Crystal; Method; Remark; Activation barrier from the adsorbed reactant [eV]
loss of one H atom from adsorbed CH3NHCCH2 to the Ru(0001) surface, leaving CH2CNHCH2* and H*; r2SCAN+rVV10//rev-vdW-DF2; the same calculation in rev-vdW-DF2 missed its lab check; 0.68